DFT results

At the r2SCAN+rVV10 level, CdCl2 [R-3m] shows an electron effective mass of 0.38 m₀.
According to r2SCAN, Nb2FeNiSn2 [I-42d] has an electron effective mass of 0.89 m₀.
According to r2SCAN+rVV10, BaGdCuSe2S [Cmcm] has an electron effective mass of 0.56 m₀.
According to r2SCAN+rVV10, CH6N2OS [P2_1/c] has an electron effective mass of 2.40 m₀.
At the r2SCAN+rVV10 level, C10H6O2N2F6 [P-1] shows an electron effective mass of 2.90 m₀.
According to r2SCAN+U+rVV10, CsLiFe2Br8 [C2/m] has an electron effective mass of 37.00 m₀.
At the r2SCAN+U level, KSrFeAmO6 [F-43m] shows an electron effective mass of 6.20 m₀.
At the r2SCAN level, Ba2AgTaO6 [Fm-3m] shows an electron effective mass of 1.20 m₀.
According to r2SCAN, Na2IrF6 [P4_2/mnm] has an electron effective mass of 36.00 m₀.
At the r2SCAN+rVV10 level, Fr2(OH)Br [P21/m] shows an electron effective mass of 0.32 m₀.
According to r2SCAN+rVV10, CsNb4Br11 [Pmma] has an electron effective mass of 2.60 m₀.
According to r2SCAN+rVV10, LaMg3As3 [P6_3/mmc] has an electron effective mass of 0.50 m₀.
At the r2SCAN+U level, Ba2NpMoO6 [I4/m] shows an electron effective mass of 5.40 m₀.
At the r2SCAN level, YAgSnS3 [Pnma] shows an electron effective mass of 0.55 m₀.
According to r2SCAN+U, CoMnAlO4 [P4_122] has an electron effective mass of 1.30 m₀.
According to r2SCAN, AgRuF5 [C2/c] has an electron effective mass of 41.00 m₀.
According to r2SCAN+U, NaV6O11 [Cmc21] has an electron effective mass of 9.80 m₀.
According to r2SCAN+rVV10, KCmGeS4 [P2_1] has an electron effective mass of 1.50 m₀.
According to r2SCAN, BaPd(PO4)2 [R-3] has an electron effective mass of 7.70 m₀.
According to r2SCAN+rVV10, Ba4SbAsCl2 [P2/m] has an electron effective mass of 0.46 m₀.
According to r2SCAN+rVV10, Rb2AgSbS4 [P2_1/c] has an electron effective mass of 0.50 m₀.
At the r2SCAN+rVV10 level, Ba2LaAg5Se6 [C2/m] shows an electron effective mass of 0.75 m₀.
According to r2SCAN, RhVO4 [Pnc2] has an electron effective mass of 1.90 m₀.
At the r2SCAN level, Na2PuAlH8 [P2/m] shows an electron effective mass of 0.88 m₀.